| Formula | Symmetry | Method | Remark | Excess enthalpy over a mechanical mixture of P4/mmm MgInBr$_{2}$Cl and P4/mmm MgInI$_{2}$Cl [meV/atom] |
|---|---|---|---|---|
| MgInIBrCl | Pmmm | WC | doubtful: the cell and its end members may not have kept one structure | 2.538 |
| Mg2In2I3BrCl2 | Fmmm | MACE-MPA-0 (machine-learned potential) | doubtful: the cell and its end members may not have kept one structure | 4.369 |